When BaBi2Se4 [Cmcm, No. 63] is calculated with r2SCAN+SOC (remark: The undoped crystal's own electrons and holes change the coefficient by 10 μV/K or more up to 10¹⁹ per cm³ at 600 K and up to 10²⁰ at 900 K, and the second set's often at heavier doping and lower temperature too. Those values, of which some even have their sign reversed, hang on the gap, and on giving electrons and holes the same relaxation time. r2SCAN usually makes a gap too narrow. HSE06 gives these bands a gap of 0.38 eV), the Seebeck coefficient along c at zero doping and T = 300 K is -90 uV/K, the Seebeck coefficient along c at zero doping and T = 600 K is -15 uV/K and the Seebeck coefficient along c at zero doping and T = 900 K is 7 uV/K.
We ran r2SCAN+rVV10 on C18H9F4N3O4 [P-1, No. 2] and found that its mean Bader effective charge Q_B of H is 0.08 e.
When YAuGa [Imm2, No. 44] is calculated with DFT-r2SCAN, the zz component of the Au electric-field-gradient tensor in its principal axis system is 37.0 ×10²¹ V/m², the quadrupole asymmetry parameter for gold is 0.09, the unsigned quadrupole coupling constant (QCC) of Au is 489 MHz and the highest Au NQR frequency is 245 MHz.
When La4IrZn3 [P4/mmm, No. 123] is calculated with DFT-r2SCAN, the bulk resistivity times mean free path along the axis where the product is largest is 24.1 ×10⁻¹⁶ Ω m².
When an a-BaO/SiGe stack is calculated with DFT-r2SCAN (remark: a learned potential made the glass; this method failed its lab check), the insulator density is 5.281 g/cm^3 and the optical dielectric constant of the insulator is 3.736.
We ran r2SCAN+U on Sr2CoTaO6 [Fm-3m, No. 225] (at 600 K) and found that its ω at 50% κ_ph accumulation (100 nm grains) is 144 cm⁻¹ and its ω at 90% κ_ph accumulation (100 nm grains) is 394 cm⁻¹.
When a chemically disordered alloy of Ni0.125Cu0.875WO4 [P2/c, No. 13] is calculated with r2SCAN+U (remark: The cell didn't keep the structure that is given, since it was strained by 6%, so its values are those of a distorted form), the net spin magnetic moment per atom is 0.00 μB/atom and the V/V_Vegard − 1 is 0.1 %.
When GdAu2Zn3 [P6/mmm, No. 191] is calculated with DFT-r2SCAN, the zz component of the Au electric-field-gradient tensor in its principal axis system is -12.2 ×10²¹ V/m² and the quadrupole asymmetry parameter for gold is 0.00.
When Im-3m W(100) on Fm-3m PbS(100) is calculated with r2SCAN+rVV10 with HSE06 band edges (remark: this method failed a lab check: a barrier's change between two metals on one substrate), the barrier height Φ_Bn is 0.22 eV and the barrier height Φ_Bp is 0.08 eV.
When K5AuO2Br2 [Pbam, No. 55] is calculated with r2SCAN+rVV10, the zz component of the Au electric-field-gradient tensor in its principal axis system is -58.3 ×10²¹ V/m², the quadrupole asymmetry parameter for gold is 0.08, the unsigned quadrupole coupling constant (QCC) of Au is 771 MHz and the highest Au NQR frequency is 386 MHz.
When Ta4MoSe10 [Cm] is calculated with r2SCAN+rVV10, the E_hull is 3 meV atom⁻¹.
We ran DFT-r2SCAN on Zr5Ir3 [P63/mcm, No. 193] and found that its energy of the lowest-lying plasmon is 13.11 eV and its width of the hyperbolic frequency range is 0.00 eV.
When CuFeTeO6 [P42nm] is calculated with DFT-r2SCAN, the Curie temperature is 322 K, the spin-wave stiffness is 289 meV Å² and the exchange stiffness coefficient is 3.7 pJ/m.
We ran r2SCAN+SOC on ScCr2GeS6 [R3, No. 146] and found that its magnetic anisotropy constant K is -0.0027 MJ/m³ and its magnetocrystalline anisotropy (MCA) is -0.0016 meV per magnetic atom.
When the 193Ir Mössbauer parameters of Y5IrIn2 [Pnma, No. 62] is calculated with DFT-r2SCAN, the quadrupole splitting (QS) at the Ir site is -2.67 mm/s, the zz component of the Ir electric-field-gradient tensor in its principal axis system is -17.0 ×10²¹ V/m² and the quadrupole asymmetry parameter for iridium is 0.33.
When Mn_Mo in α-Bi2Mo3O12 (site 4e at 0.26 0.13 0.8) is calculated with r2SCAN with HSE06 band edges, the classical barrier for nonradiative electron capture in the 0 charge state is 0.38 eV.